Computed values

Heusler LiAg<sub>2</sub>Sn in Fm-3m, (110) surface, slab thickness = 9.3 Å by optB86b-vdW (remark: doubtful: it includes the strain energy of another functional's geometry) => surface energy σ 0.8 J/m²
Ir2ZnB2 in I4/mmm, (101) surface, 11.5 Å film by PBEsol => surface energy σ 2.6 J/m²
ordered In<sub>0.5</sub>Al<sub>0.5</sub>As<sub>0.5</sub>Sb<sub>0.5</sub> in R3m, (11-20) surface, slab thickness = 6.5 Å by PBE (remark: doubtful: it includes the strain energy of another functional's geometry) => surface energy σ 0.5 J/m²
CaF2-type CoSi<sub>2</sub>, (111) surface, slab thickness = 9.2 Å by PBEsol => surface energy σ 1.8 J/m²
ordered W<sub>0.5</sub>Mo<sub>0.5</sub> in Pmm2, (010) surface, slab thickness = 20.0 Å by PBEsol => surface energy σ 3.3 J/m²
B1 InP, (001) surface, slab thickness = 10.9 Å by PET-OMat-S (machine-learned potential) => surface energy σ 0.3 J/m² [experiment: InP (F-43m): surface energy = 0.86 J/m² (single crystal, (110) face, indentation bend fracture)]
HfZr<sub>2</sub>S<sub>6</sub> (hafnium zirconium sulfide) in P-3m1, (10-10) surface, slab thickness = 8.1 Å by r2SCAN => surface energy σ 0.1 J/m²
B2 NiAl in Pm-3m, (110) surface, 8.2 Å film by revPBE => surface energy σ 1.7 J/m²
ZnSnO<sub>3</sub> (zinc tin oxide) in C2/m, (001) surface, slab thickness = 22.9 Å by WC (remark: doubtful: it includes the strain energy of another functional's geometry) => surface energy σ 1.0 J/m²
WGe<sub>2</sub> (tungsten germanide) in I4/mmm, (001) surface, slab thickness = 16.4 Å by PBEsol => surface energy σ 1.8 J/m²
B1 ScN, (001) surface, slab thickness = 9.0 Å by PET-OMat-S (machine-learned potential) => surface energy σ 1.2 J/m²
quartz (SiO<sub>2</sub>) in P3<sub>2</sub>21, (0001) surface, slab thickness = 7.3 Å by PBE (remark: doubtful: it includes the strain energy of another functional's geometry) => surface energy σ 2.2 J/m² [experiment: SiO2 (quartz, P3121): mean surface energy = 0.78 J/m² (powder)]
Si<sub>3</sub>C in R3m, (11-20) surface, slab thickness = 8.2 Å by LDA (remark: doubtful: it includes the strain energy of another functional's geometry) => surface energy σ 1.1 J/m²
Lu<sub>4</sub>S<sub>5</sub>O in C2, (100) surface, slab thickness = 9.8 Å by r2SCAN => surface energy σ 0.7 J/m²
2H-ZnSe, (11-20) surface, slab thickness = 11.9 Å by PBE (remark: doubtful: it includes the strain energy of another functional's geometry) => surface energy σ 0.3 J/m² [experiment: ZnSe (F-43m): surface energy = 0.6 J/m² ((110) face, fracture energy, fracture experiments)]
intermetallic Ag<sub>2</sub>Cu<sub>2</sub>Al in R3m, (11-20) surface, slab thickness = 7.0 Å by MACE-MPA-0 (machine-learned potential) => surface energy σ 0.9 J/m²
Ga2AlSb3 in P3m1, (11-20) surface, 8.8 Å film by SCAN (remark: doubtful: it includes the strain energy of another functional's geometry) => surface energy σ 0.6 J/m²
wurtzite AlN in P63mc, (10-10) surface, 8.1 Å film by PBE => surface energy σ 2.1 J/m²
ScAlSb2 in R3m, (11-20) surface, 4.5 Å film by PBE (remark: doubtful: the cells may differ in a second way, such as a distortion that only some of them made, so their differences needn't come from the stated change) => surface energy σ 0.4 J/m²
MoN (molybdenum nitride) in P6<sub>3</sub>/mmc, (11-20) surface, slab thickness = 7.1 Å by PBEsol => surface energy σ 2.7 J/m²
bcc Fe in Im-3m, (001) surface, slab thickness = 7.1 Å by PBE => surface energy σ 2.5 J/m² [experiment: Fe (Im-3m): mean surface energy = 1.95 J/m² (in ultra high vacuum or helium)]
chalcopyrite CuInSe<sub>2</sub>, (110) surface, slab thickness = 4.1 Å by PBE => surface energy σ 0.3 J/m²
HfSnO<sub>4</sub> (hafnium tin oxide) in P2<sub>1</sub>/c, (010) surface, slab thickness = 4.8 Å by PBEsol => surface energy σ 1.3 J/m²
Fe<sub>2</sub>O<sub>3</sub> (iron oxide) in R-3c, (0001) surface, slab thickness = 8.8 Å by PBEsol (remark: doubtful) => surface energy σ 1.4 J/m² [experiment: Fe2O3 (haematite, R-3c): mean surface energy = 1.357 J/m² (surface free energy in vacuo)]
fluorite CdF<sub>2</sub> in Fm-3m, (111) surface, slab thickness = 15.9 Å by PBEsol (remark: doubtful: it includes the strain energy of another functional's geometry) => surface energy σ 0.6 J/m²
scheelite-type NaO<sub>4</sub>I in I4<sub>1</sub>/a, (001) surface, slab thickness = 8.8 Å by PBEsol => surface energy σ 0.2 J/m²
SrCo<sub>2</sub>As<sub>2</sub> (strontium cobalt arsenide) in I4/mmm, (101) surface, slab thickness = 7.4 Å by optB88-vdW (remark: doubtful: it includes the strain energy of another functional's geometry) => surface energy σ 1.2 J/m²
ordered Sc<sub>0.5</sub>Ga<sub>0.25</sub>Al<sub>0.25</sub>N in P3m1, (11-20) surface, slab thickness = 8.3 Å by PET-MAD-S 1.6 (machine-learned potential) => surface energy σ 1.6 J/m²
2H-ZnS, (11-20) surface, slab thickness = 5.8 Å by PBE+D3 (remark: doubtful: it includes the strain energy of another functional's geometry) => surface energy σ 0.7 J/m²
AuGaSeTe in R3m, (11-20) surface, slab thickness = 8.6 Å by rVV10 (remark: doubtful: it includes the strain energy of another functional's geometry) => surface energy σ 0.2 J/m²
NaLuS<sub>2</sub> (sodium lutetium sulfide) in R-3m, (11-20) surface, slab thickness = 5.8 Å by SevenNet-0 (machine-learned potential) => surface energy σ 0.9 J/m²
intermetallic TiNiCu in I4mm, (110) surface, slab thickness = 10.8 Å by EAM (force field) => surface energy σ 1.6 J/m²